compound; symmetry; functional; result
tetragonal TlBi4F13; I-4, #82; hybrid DFT (HSE06); "computed direct gap Eg^dir 5.59 eV; computed band gap with SOC 4.69 eV; computed minimum direct band gap with spin-orbit coupling 4.76 eV"
monoclinic C16H12ClNO2S; Cc, #9; hybrid DFT (HSE06); computed VBM–CBM gap 2.13 eV
tetragonal MgInAlO4; P4_122, #91; DFT (r2SCAN); "average QTAIM charge of Mg 1.75 e; average QTAIM charge of In 1.87 e; average QTAIM charge of Al 2.59 e; average QTAIM charge of O -1.55 e"
orthorhombic NbRu6In5; Cmmm, #65; DFT (r2SCAN); "400–700 nm absorption cross section per volume of a sphere in water in the small-particle limit 10 μm²/μm³; 700–1350 nm absorption cross section per volume of a sphere in water in the small-particle limit 7.2 μm²/μm³"
tetragonal Rh5IrPt2; I4/mmm, #139; DFT (r2SCAN); electronic DOS at the Fermi energy 1.18 per eV per atom
monoclinic Ni2ZnB; C2/m, #12; DFT (r2SCAN); "spectral width of the hyperbolic regime 0.00 eV; average interband contribution to Im(ε) in the 800–2500 nm range 33"
monoclinic Au8Sn2Ge; C2/m, #12; DFT (r2SCAN); "absorptive part of the interband relative permittivity at 3 eV 8.9; absorptive part of the interband relative permittivity at 5 eV 5.2"
tetragonal HgBeS2; I-42d, #122; r²SCAN+SOC; "spin splitting ΔEVB 0.00 meV; spin-orbit-induced spin splitting in the conduction band 0.00 meV"
V7Co; I4/mmm; DFT (r2SCAN); "bare conduction-electron plasma energy Ep 4.66 eV; lowest principal unscreened plasma frequency 3.65 eV; lowest plasmon energy 11.13 eV; −ε1/ε2 at 633 nm 0.28; solar-weighted absorptance of an optically thick sample 34 %; daylight transmittance of a 10 nm film 19 %"
Y2Te3; R-3; r²SCAN+rVV10; minimum yttrium–tellurium bond distance d_min 3.04 Å
monoclinic RbNiNpS3; P2_1/m, #11; r²SCAN+rVV10; formation energy per atom -1.45 eV per atom
hexagonal Eu2AtBr3; P6_3mc, #186; r²SCAN+rVV10; "valence band effective density of states Nv at 300 K 1e+21 cm⁻³; energy offset ΔE to the next same-spin valence band 0.00 eV; magnitude of the VBM offset between spin channels 2.46 eV"
tetragonal UNiAs2; P4/nmm, #129; DFT (r2SCAN); electronic DOS at the Fermi energy 0.58 per eV per atom
trigonal Ac3ScRh2O9; P-3m1, #164; DFT (r2SCAN); "energy above the ground-state hull 32 meV atom⁻¹; crystal binding energy relative to isolated atoms 6.22 eV per atom; ρ 9.08 g/cm3; ΔHf (incl. SOC) -2.809 eV per atom"
LiSr3MoO6; C2/c; r²SCAN+U; "effective mass of electrons at an angle of 10° to the normal of the ab plane 0.99 m_e; me* (10° from [100]) 1.6 m_e; electron effective mass along the b axis 7.5 m_e"
monoclinic C8H15B9O2Ru; P2_1, #4; r²SCAN+rVV10 shifted to the HSE06 gap; "refractive index at 589 nm for light polarized along b 1.89; RI at 589 nm (almost normal to the bc plane) 1.91; index of refraction at 589 nm for light polarized 5° from the c-axis 2.03"